La3NdTe4Cl4 [Pmm2] | DFT-PBEsol | highest spin moment of any atom 3.017 Bohr magnetons | energy per atom referenced to the I4mm atomic arrangement 0.216 meV per atom
Ag2MnSiS4 [I-42m], collinear up-up-down state | DFT-PBEsol | highest spin moment of any atom 3.964 Bohr magnetons | ΔE vs. the calculation with initially parallel spins -12.76 meV per Mn atom